DFT results

At the r2SCAN+rVV10 level, a surface Mo atom (bonded to 2 O and 9 Mo, and to N of the adsorbate; 1.1 Å below the adsorbate-free surface's top heavy atom) beside adsorbed atomic N on O(2×1)/Mo(110) with threefold-hollow adsorption at θ_O = 0.5 (coverage 0.89 per nm²) shows a minimum Mo–O bond length of 1.99 angstrom, a Mo-O bond length (max) of 2.07 angstrom, a minimum Mo–Mo bond length of 2.63 angstrom, a d_max(Mo–Mo) of 3.17 angstrom and a d(Mo–N_ads) of 2.02 angstrom.
At the r2SCAN meta-GGA level, an O atom (bonded to 3 In and 1 Zn at 1.92 to 2.25 Å) in amorphous indium gallium zinc oxide with an atomic ratio of In:Ga:Zn = 3:1:2 (defect-free, quenched sample 6) (remark: such values missed their lab check; a learned potential made the glass) shows a ¹⁷O quadrupole coupling constant (C_Q) of -1.97 MHz and a quadrupolar asymmetry of 0.81.
At the GGA-PBEsol level, Mn on Al's site in L12 Al3Sc in Pm-3m (remark: it may have changed its form; not checked against measurements) shows a change in defect formation energy at -2% biaxial strain in the (001) plane, most favorable orientation of -69 meV.
At the r2SCAN+rVV10 level, free-standing α-Al2O3 in the corundum structure (R-3c, (0001) slab, thickness = 8 cation layers) (indexed on a 4.8 × 4.8 × 13.0 Å cell, at +2% biaxial strain, bare) (remark: not checked against measurements) shows a surface energy σ (mean of both faces, relative to the equally strained crystal) of 1.90 J m-2, an energy relative to the bulk α (corundum, R-3c) phase without strain of 332.4 meV per cation, an energy of the equally strained crystal that it was cut from relative to the bulk α (corundum, R-3c) phase without strain of 31.6 meV per cation and an absolute vacuum-level difference between the two surfaces of 0.01 eV.
According to r2SCAN+rVV10//rev-vdW-DF2, the loss of one H atom from adsorbed CH2CHCH2 to the Al/Ni-terminated NiAl(110) surface, leaving CH2CHCH* and H* (remark: the same calculation in rev-vdW-DF2 missed its lab check) has a forward barrier Ea,fwd, referenced to the adsorbed reactant of 0.78 eV.
According to PBE0-D3(BJ)//ωB97X-D3(BJ), the gas-phase dissociative electron attachment e⁻ + Ru(C6H6)(C4H6) → Ru(C6H6)⁻ + 1,3-C4H6 (ligand: butadiene) (remark: not checked against measurements) has a thermochemical reaction threshold ΔE(0 K) of 3.04 eV.
According to transition-state theory on r2SCAN+rVV10, the reaction SiH3(NiPr2) → C6H16NSi* + H* (by C-H scission; SiH3(NiPr2) = (diisopropylamino)silane) on clean Cu(111) surface (0.88 nm² cell, gas at 10 Pa) (remark: this method missed its lab check on sticking probabilities; with estimated vibrations) has a log10 of the first-order pre-exponential factor for reaction of the adsorbed species in s⁻¹ at 250 °C of 13.4 and a log10[k(250 °C)/s⁻¹] for the adsorbed precursor state reacting of 3.4.
According to rev-vdW-DF2, monoclinic PtI3 in C2/c has a minimum I-Pt distance of 2.650 angstrom.
At the rev-vdW-DF2 level, the band of the Si-Cl stretch of Cl bonded to Si (one mode per cell) at the reacting site before the step H(g) + Cl* → HCl(g) (at a surface Si atom) on Cl-covered Si(110) surface (1.3 nm² cell) shows a mean bond length ⟨r⟩ of the stretching bonds of 2.062 angstrom.
According to r2SCAN+rVV10, adsorbed CO on clean MgO(100) (coverage 0.71 per nm², intact) has a surface preparation energy (distortion to the adsorption geometry) of 0.02 eV, a distortion energy of the adsorbate, E_dist,ads of 0.00 eV, an adsorbate-surface interaction energy relative to the deformed fragments of -0.33 eV, a dispersion component of the adsorption energy from the nonlocal correlation functional of -0.10 eV, a ΔZPVE upon adsorption of 0.04 eV and a highest normal-mode wavenumber of the adsorbate in the harmonic approximation of 2176 cm⁻¹.
According to PBE0-D3(BJ)/SMD//B3LYP-D4 with no outer waters, the aqueous conversion of [Ge(C3H2O4)(OH)3(H2O)]⁻ (distorted octahedral, singlet, ligand bound by 2 carboxyl O) to [Ge(C3H2O4)(OH)3]⁻ (trigonal bipyramidal, singlet, ligand bound by 2 carboxyl O) (balanced by liquid water; ligand, in any protonation state: malonate) (remark: not checked against measurements) has a Gibbs energy change under standard-state conditions at 25 °C of -19.9 kJ/mol.
At the LAK on r2SCAN geometries level, an O atom (bonded to 1 In and 2 Zn; 3.98 Å from the defect) at interstitial H (charge +1; as a hydroxyl; nearest metals In at 2.6 Å, In at 2.6 Å, In at 2.8 Å, Ga at 3.3 Å and In at 3.3 Å) in amorphous InGaZnO4 (a-InGaZnO4) (remark: such values missed their lab check; a learned potential made the glass) shows a ¹⁷O quadrupole coupling constant (C_Q) of 4.57 MHz.
At the RPBE//r2SCAN+rVV10 level, the reaction BuSH → SBu* + H* (by S-H scission; BuSH = butanethiol) on clean Co(0001) surface (0.84 nm² cell) (remark: r2SCAN+rVV10 missed its lab check on barriers) shows an activation barrier relative to the adsorbed state of 0.26 eV and a transition-state energy relative to the separated reactants of 0.08 eV.
At the ωB97M-V//ωB97X-D3(BJ) level, the gas-phase dissociative electron attachment e⁻ + NHSiMe3 → (CH3)2SiNH + CH3⁻ (parent molecule: trimethylsilylaminyl radical) (remark: not checked against measurements) shows a thermochemical reaction threshold ΔE(0 K) of 1.76 eV.
At the PBE0-D3(BJ)/SMD//B3LYP-D4 level, the breaking of the silicon–oxygen bond of Si(OSiH3)F2-OSiH3, a cluster mimicking SiO2, by the F⁻ anion with the NH4⁺ cation in water (3 further explicit waters, etchant at 1 mol/L, its parts already together, associative path) (remark: this method missed its lab check) shows a reactant-complex free energy at 25 °C, referenced to the free reactants of 23.2 kJ/mol, a free energy of intermediate 1 (adduct) at 25 °C with respect to the separated reactants of 0.7 kJ/mol, a relative free energy of TS2 at 25 °C (Si-O bond formation, separated reactants taken as zero) of 31.9 kJ/mol, a ΔG of the second intermediate vs. separated reactants (adduct, 25 °C) of 20.2 kJ/mol, a G(TS3, 3 H transfers) − ΣG(isolated reactants) at 25 °C of 48.9 kJ/mol and a G(INT3, adduct) − G(separated reactants) at 25 °C of 41.2 kJ/mol.
According to CCSD(T)//ωB97X-D3(BJ), the gas-phase dissociative ionization e⁻ + nBu → C2H5 + C2H4⁺ + 2 e⁻ (parent molecule: butyl radical) (remark: not checked against measurements) has a thermochemical reaction threshold ΔE(0 K) of 11.38 eV.